DFT results

LAK on r2SCAN geometries run on amorphous form of InGaZnO4, H on metal at interstitial H (charge -1) (remark: such values missed their lab check, which had only other elements; a learned potential made the glass; some sites aren't minima in HSE06; some sites include a lasting rearrangement of the glass; most sites probably have a lower form) finished: average absolute value of C_Q(²H) across 63 sites = 0.064 MHz, smallest absolute ²H quadrupole coupling constant C_Q among 63 sites = 0.025 MHz, largest absolute ²H quadrupole coupling constant C_Q among 63 sites = 0.108 MHz, 1σ spread in the magnitude of C_Q(²H) across 63 sites = 0.017 MHz, size of the quadrupole coupling C_Q of ²H (mean over the 4 sites where it's bonded to 1 Ga) = 0.076 MHz, size of the quadrupole coupling C_Q of ²H (mean over the 15 sites where it's bonded to 1 Ga and 1 Zn) = 0.067 MHz
GGA-PBEsol run on α-cristobalite SiO2(101) with 4.9 single silanols per nm², band of the torsion of OH bonded to Si (mixed with the symmetric N-C stretch of CH3 bonded to N; the 2nd highest in wavenumber of 3 such; one mode per cell) at the reacting site after the step O-H* + SiMe2(NMe2)2 → O-SiMe(NMe2)2* + CH4, 1.6 nm² cell (remark: not checked against measurements; the product may have lower forms) finished: integrated IR absorption intensity per cell, polarised along the surface normal = 43 km/mol
r2SCAN+rVV10 run on clean (0001) surface of ruthenium, reaction [CH3O3S]* + Hf(NMe2)4 → NMe2* + [CH3O3S]Hf(NMe2)3* (Hf(NMe2)4 = tetrakis(dimethylamido)hafnium) at a full inhibitor layer of methanesulfonic acid (bound by MeSO3H → CH3SO3* + ½ H2; 5.7 per nm²), less one molecule per cell,, 1.57 nm² surface unit cell (remark: not checked against measurements; a chelated product may be lower) finished: final-state energy with products adsorbed, relative to reactants at infinite separation = -1.01 eV
PBEsol ΔSCF on r2SCAN+rVV10 geometries run on clean Si(100)-p(2×2) with buckled dimers, C atom (bonded to O, and to Si of the surface) of intact adsorbed CO, surface concentration Γ = 0.85 nm⁻² (remark: less sure, as electrons probably drifted into a level that the hole pulls down) finished: C 1s binding energy (referenced to the vacuum level of the adsorbate-free surface, calibrated to one measured line) = 291.65 eV
r2SCAN+rVV10 run on (-111)-oriented monoclinic HfO2 after surface hydroxylation (2.3 × 10¹⁴ terminal and 2.3 × 10¹⁴ bridging OH groups/cm²), surface O atom (bonded to Hf, and to Hf of the adsorbate; accepting an H bond from O; level with the adsorbate-free surface's top heavy atom) beside the adsorbed product of the step O-Hf(C5H5)(NMe2)2* + O3 → O-Hf(C5H5)(NMe2)(NMeCH2-OOOH)* (earlier: HfCp(NMe2)3 binds at O-H and loses NMe2 as HNMe2), surface concentration Γ = 0.76 nm⁻² (remark: the product may have lower forms) finished: O-Hf bond distance = 2.04 Å, O–Hf(ads) bond length = 1.95 Å, accepted H-bond length (H···acceptor, O donor) = 1.72 Å